Calculated properties

When BaLa2O4 (Fd-3m) is calculated with r2SCAN meta-GGA, the net moment is 0.00 μB/atom.
When Sc2N (I4/m) is calculated with r2SCAN meta-GGA, the net moment is 0.00 μB/atom.
When tetragonal Ti6Re2Os3Hg5 (P-4m2, no. 115) is calculated with r²SCAN+rVV10, the net moment is 0.00 μB/atom.
When VReSi4 (Cmmm) is calculated with r2SCAN meta-GGA, the net moment is 0.00 μB/atom.